DFT results

We ran HSE06 hybrid DFT on an interstitial P atom in ordered Hf0.5Zr0.5O2 in #4 (an ordered alloy, with the pure elements as reservoirs) (remark: a lower state may be missing; not checked against measurements) and found that its formation energy (E_F = E_g/2) is 3.93 eV, its thermodynamically stable charge state at E_F = E_VBM + E_g/2 is 3 e, its E_form at the VBM (q = +3) is -4.69 eV, its E_form at the VBM (q = +1) is 2.19 eV and its E_form at the VBM (q = -1) is 9.83 eV. When Fe_Mo–V_S complex in free-standing monolayer 2H-MoS2 is calculated with HSE06 hybrid DFT (remark: a hybrid suits the metal reservoir poorly; a lower bound, as the guest's own compounds aren't counted; not checked against measurements), the formation energy in charge state 0, Mo-rich conditions, with Fe in equilibrium with bcc Fe is 3.96 eV and the formation energy in charge state 0, S-rich conditions, with Fe in equilibrium with bcc Fe is 2.50 eV.